{"formula": "GaPdV6", "sg": "Pm-3", "xc": "r2SCAN", "CIE L*": 83, "CIE 1976 a* coordinate": 0.00, "b* value": 4, "CIE 1976 a,b chroma": 4}